Computed values

r²SCAN+rVV10 run on film of cubic SrTiO3(100) on tetragonal CuInSe2(110) finished: W_sep = 0.675 J m⁻², shortest distance across the interface = 2.12 Å, interface dipole Δ = -2.84 eV
r²SCAN+rVV10 run on film of trigonal Ti2O(01-11) on monoclinic TaAs2(20-1) finished: W_sep = 3.12 J m⁻², shortest distance across the interface = 2.49 Å, contact potential difference Φ(Ti2O) − Φ(TaAs2) = -1.53 eV
r²SCAN+rVV10 run on film of monoclinic MoTe2(001) on fcc Cu(110), coincidence cell 4 finished: W_sep = 1.28 J m⁻², shortest distance across the interface = 2.43 Å, contact potential difference Φ(MoTe2) − Φ(Cu) = 0.260 eV
r²SCAN+rVV10 run on film of hexagonal NbN(10-10) on fcc Cu(111), coincidence cell 4 finished: W_sep = 2.30 J m⁻², shortest distance across the interface = 1.97 Å, contact potential difference Φ(NbN) − Φ(Cu) = 0.477 eV
r²SCAN+rVV10 run on film of hexagonal AlN(10-10) on rhombohedral Al2O3(01-12) finished: W_sep = 1.53 J m⁻², shortest distance across the interface = 1.84 Å, interface dipole Δ = 0.0891 eV
r²SCAN+rVV10 run on film of cubic LaRh2(111) on monoclinic InTaO4(010) (remark: this method failed a lab check: work of separation) finished: W_sep = 2.25 J m⁻²
r²SCAN+rVV10 run on film of β-SiB3(110) on cubic Ge(110) finished: W_sep = 2.39 J m⁻², shortest distance across the interface = 2.06 Å, interface dipole Δ = -0.596 eV
r²SCAN+rVV10 run on film of trigonal Si3N4(10-10) on orthorhombic ZnGeN2(010) finished: W_sep = 2.48 J m⁻², shortest distance across the interface = 1.77 Å, interface dipole Δ = 1.82 eV